DFT results

Task: estimate the transition-state theory on r2SCAN+rVV10 result for Mo(CO)6 adsorbed on amorphous SiO2 with 4.1 Si-CH3 per nm² (1.45 nm² cell, gas at 10 Pa) (remark: not checked against measurements; one patch of a glass that a learned potential made; the slab may have a lower form).
Answer: log₁₀ of the equilibrium fractional surface coverage of the undissociated molecule at 250 °C, reactions excluded -8.3

Q: What does transition-state theory on rev-vdW-DF2//r2SCAN+rVV10 give for HfCl4 adsorbed on a full inhibitor layer of 1,3-diisopropylimidazol-2-ylidene (bound by IiPr → C9H15N2* + ½ H2; 1.3 per nm²) on bare W(110) (1.48 nm² cell, gas at 10 Pa) (remark: not checked against measurements; with estimated vibrations)?
A: The log₁₀ of the equilibrium fractional surface coverage of the undissociated molecule at 250 °C, reactions excluded is 0.0.

Task: estimate the transition-state theory on ωB97M-V//r2SCAN+rVV10 result for MoO2Cl2 adsorbed on a full inhibitor layer of 1,2-ethanedithiol (bound by ethanedithiol + NH2* → C2H5S2* + NH3; 3.4 per nm²), less one molecule per cell, on amorphous Si3N4 with 4.3 NH2 and 4.3 NH per nm² (1.16 nm² cell, gas at 10 Pa) (remark: not checked against measurements; one patch of a glass that a learned potential made; the reference layer relaxed to a lower form; the slab has a lower form; with estimated vibrations).
Answer: log₁₀ of the equilibrium fractional surface coverage of the undissociated molecule at 400 °C, reactions excluded -7.6